DFT results

With rSCAN, we obtain for tetragonal ordered SnS₀.₅Te₀.₅ [No. 123] a calculated band gap of 0.0 eV.

With r2SCAN, we obtain for monoclinic LuAg₂FeO₄ [No. 12] a calculated band gap of 0.9 eV.

With SCAN, we obtain for tetragonal ordered Hf₀.₂₅Zr₀.₅Ti₀.₂₅O₂ [No. 111] (ε_biax = +1.5% in the (001) plane) a calculated band gap of 3.7 eV.

Calculations on Li2Mg [Cmcm] with LDA yield a calculated band gap of 0.0 eV.

Calculations on zinc-blende HgSe [No. 216] (ε_biax = +4.5% in the (001) plane) with PBE+D3 yield a calculated band gap of 0.0 eV. Measurements on unstrained HgSe (F-43m) find a band gap of 0.0 eV (zero-gap material).

With HSE06@PBE, we obtain for cubic SrHfO₃ [No. 221] (pressure: 4 GPa) a calculated band gap of 5.6 eV. In experiments on SrHfO3 (cubic perovskite, Pm-3m) at ambient pressure, the band gap is 6.1 eV.

Calculations on a two-dimensional crystal of GeSe (uniaxial ε = +0.75% along the shortest lattice translation) with PBE yield a calculated band gap of 0.9 eV.

With HSE06@PBE, we obtain for orthorhombic Sb₂Se₃ [No. 62] (ε_biax = +2.25% in the (100) plane) a calculated band gap of 1.3 eV. In the lab, unstrained Sb2Se3 (orthorhombic, Pnma) shows a band gap of 1.2 eV (0 K, approximate).